1. orthorhombic ordered Cd0.25Zn0.75Se0.25Te0.75 [Amm2], biaxial ε∥ = -0.5%, (010) plane: r2SCAN average volume per atom 28.4 Å³ per atom
2. trigonal TiZrHfBa3O9 [P3m1], biaxial ε∥ = +1%, (0001) plane: optB88-vdW average volume per atom 14.5 Å³ per atom
3. Ca4Zn3HgAs4 [P1]: HISS average volume per atom 23.6 Å³ per atom
4. Ta2W2Al [I4/mmm]: PET-OMat-S (machine-learned potential) average volume per atom 16.8 Å³ per atom